First-principles data

NaH (Fm-3m) was studied in r²SCAN+rVV10, where its magnetization M equals 0.0 μ_B/atom.

Within r²SCAN+rVV10, As4CdIn6Se4 (F-43m, cubic) (temperature: 300) is found to have a phonon thermal conductivity κph in the direction where it is highest, from the Boltzmann equation with r2SCAN at room temperature of 5.31 W/(m K), a mean κ_lat at room temperature with no phonon–isotope scattering (r2SCAN phonon BTE) of 5.36 W/(m K), a proportion of heat-carrying phonon scattering due to four-phonon interactions in an r2SCAN BTE calculation at room temperature of 21.1 %, a phonon mean free path at 50% cumulative lattice thermal conductivity at room temperature (BTE, r2SCAN) of 116.3 nm, an a-axis lattice thermal conductivity at room temperature (r2SCAN, phonon BTE) of 5.31 W/(m K) and a b-axis lattice thermal conductivity at room temperature from the Boltzmann transport equation with r2SCAN of 5.31 W/(m K).

KGa3SnP4 (P3m1) (temperature: 300) was studied in Boltzmann equation in PET-MAD, on a structure that the potential relaxed and DFT didn't, where its mean LTC at room temperature (phonon Boltzmann equation, machine-learned force field) equals 10.33 W/(m K), its BTE-calculated κ_latt in the direction of easiest heat flow at room temperature (ML interatomic potential) equals 13.91 W/(m K), its lowest directional lattice thermal conductivity at room temperature from the Boltzmann transport equation with a machine-learning interatomic potential equals 3.17 W/(m K), its max/min LTC anisotropy at room temperature (MLIP-BTE) equals 4.39, its isotropic average of κl at room temperature in the absence of isotopic disorder (MLFF-based Boltzmann transport calculation) equals 10.92 W/(m K) and its average phonon linewidth-to-frequency ratio at room temperature from the Boltzmann transport equation with a machine-learned interatomic potential equals 0.75 %.

BaO6W2 (C2/m, monoclinic) was studied in r²SCAN+U, where its modulus of rigidity (G) equals 32 GPa and its Young's modulus E equals 87 GPa.